Computed values

crystal  case  method  remark  F 1s BE (vs. E<sub>vac</sub> of the adsorbate-free surface, one-point calibration to experiment) [eV]
H–Ge(100)(2×1) with one Ge–H bond per dimer atom  F atom (bonded to Ge of the surface; 0.7 Å above the adsorbate-free surface's top heavy atom) of reacted ClF3 (split into ClF (on H) and 2 × F (on Ge)), areal coverage of 0.78 per square nanometer  PBEsol ΔSCF on r2SCAN+rVV10 geometries  other products may be lower  689.07
bare α-Al<sub>2</sub>O<sub>3</sub> (0001) substrate  F atom (in F3S; bonded to S; F-S 1.56 Å; one of 2 alike) of reacted SF4 (split into F3S (on O) and F (on Al)), areal coverage of 0.73 per square nanometer  HSE06 ΔSCF on r2SCAN+rVV10 geometries  its lab check passed, but had no case like this; other products may be lower; less sure, as electrons probably drifted into a level that the hole pulls down  693.13
bare monoclinic-phase HfO<sub>2</sub> (-111) substrate  F atom (bonded to Si; F-Si 1.63 Å) of intact adsorbed SiF4, areal coverage of 0.76 per square nanometer  r2SCAN ΔSCF on r2SCAN+rVV10 geometries  its lab check passed, but had no case like this; at best metastable, as a reacted form is lower  690.72
hydroxylated wurtzite ZnO(0001), with 5.6 bridging OH per nm²  F atom (bonded to 2 Zn of the surface) of reacted NF3 (split into NO (with O from the slab, on O) and 3 × F (on Zn)), coverage 0.92 per nm²  PBEsol ΔSCF on r2SCAN+rVV10 geometries  its lab check passed, but had no case like this; the slab has an unscreened polarization field; the slab's own field lowers the top's lines by roughly 0.2 eV against the substrate's; other products may be lower  686.67